Simulation summary

| Crystal | Method | Result |
|---|---|---|
| AgI(110) with a c-BN(110) overlayer | r2SCAN+rVV10 | W_sep 0.218 J/m^2; minimum interfacial distance 2.52 Å; interface dipole -0.551 eV |
| YPtSb(110) with a KTaO₃(110) overlayer | r2SCAN+rVV10 with HSE06 band edges | valence band lineup (film measured from the substrate) -3.84 eV; conduction band lineup (film measured from the substrate) -1.05 eV |
| Ge(110) with a MgGeAs₂(110) overlayer | r2SCAN+rVV10 | W_sep 1.92 J/m^2; minimum interfacial distance 2.42 Å; interface dipole -0.367 eV |
| ZnWO₄(010) with a Pt₂Si(101) overlayer | r2SCAN+rVV10 | minimum interfacial distance 2.25 Å; interface dipole 0.287 eV |
| MgS(100) with a SrZn₂P₂(101̄1) overlayer | r2SCAN+rVV10 | W_sep 0.410 J/m^2; minimum interfacial distance 2.91 Å; interface dipole -0.00901 eV |
| TiSi₂(111) [Fddd] with a Pt(111) overlayer, coincidence cell 4 | r2SCAN+rVV10 | W_sep 4.16 J/m^2; minimum interfacial distance 2.23 Å; Φ(film) − Φ(substrate) 1.24 eV |
| AlF₃(011̄2) with a Sr₂TiO₄(110) overlayer | r2SCAN+rVV10 | W_sep 1.34 J/m^2; minimum interfacial distance 1.80 Å; interface dipole -3.16 eV |
| CuGaS₂(101) with an AlInAs₂(100) [zincblende (110)] overlayer, coincidence cell 3 | r2SCAN+rVV10 | W_sep 0.906 J/m^2; minimum interfacial distance 2.29 Å; interface dipole -0.0524 eV |
| R-3m Sb(01-15) on I41/amd SrCu2O2(101) | r2SCAN+rVV10 | minimum interfacial distance 2.01 Å; interface dipole 1.24 eV |
| Pnma GaO2H(100) on Fd-3m Si(100) | r2SCAN+rVV10 with HSE06 band edges | valence band lineup (film measured from the substrate) -3.62 eV; conduction band lineup (film measured from the substrate) 0.789 eV |
| In0.8125Al0.125Ga0.0625As0.0625P0.9375/In0.875Ga0.125As0.5P0.5 on InP(001) | HSE06 + SOC | conduction band lineup (second layer measured from the first layer) -0.365 eV; valence band lineup (first layer measured from the second layer) -0.263 eV; calculated energy gap of the first layer 1.50 eV; calculated energy gap of the second layer 0.872 eV |
| Nb₂O₅(100) with an InGaN₂(010) [wurtzite (10-10)] overlayer | r2SCAN+rVV10 | W_sep 1.37 J/m^2; minimum interfacial distance 2.08 Å; interface dipole -1.18 eV |